Computed values

Within PBEsol, gallium on the tin site (8-fold site) in Hf5Sn4 (P63/mcm) (substituted fraction x = 1/16) is found to have a density of states within about 0.4 eV of the Fermi energy of 0.536 states/eV per atom.